DFT results

Ge2ZrTiO6 (I4mm) by PBE -> mean electron mass 0.46 electron masses
Rb4PtPdC4 (P-3m1) by PBE0@PBE -> calculated smallest direct gap 3.035 eV